Simulation summary

Li2MnNiO4 (I-4m2, #119) by PBE → lattice constant a 4.056 Å, lattice constant c 8.310 Å
Bi2Te2Se, 2D slab by PBEsol → lattice constant a 4.264 Å, mean distance to the nearest neighbour 3.037 Å, height between the outermost atoms 7.203 Å, mean distance from Se to its 6 nearest neighbours 3.073 Å
InAlPAs (R3m, #160), Se-on-As substitution, 1 in every 7 substituted by LDA → lattice constant a 4.044 Å, lattice constant c 19.95 Å, mean distance from the doped site to its 4 nearest neighbours 2.594 Å, change in volume per atom 0.491 %
InGaAl2P4 (Pm, #6), Sn-on-In substitution, 1 in every 4 substituted by PBE → lattice constant a 6.896 Å, lattice constant b 3.962 Å, lattice constant c 6.883 Å, mean distance from the doped site to its 4 nearest neighbours 2.558 Å, change in volume per atom 0.403 %